First-principles data

Crystal; Space group; Functional; K0 [GPa]
ordered YAgTe1.5S0.5; Cm, monoclinic; DFT (r2SCAN); 51
Ga4AlSb5; I-4m2; PET-OMAD-S (machine-learned potential); 48
MgZrSc5Sn; Amm2, orthorhombic; PET-OMat-S (machine-learned potential); 61
V5WRu4; P4/mmm, tetragonal; DFT (PBEsol); 272
Ir4AlIn2Sn3; P2/m, monoclinic; PET-OMat-S (machine-learned potential); 133
TaNbNiSi2; Cm; hybrid DFT (HSE06); 227
VCrFe; P4/nmm, tetragonal; PET-OMat-S (machine-learned potential); 182
Ba3Ru2O7; I4/mmm; MACE-MPA-0 (machine-learned potential); 112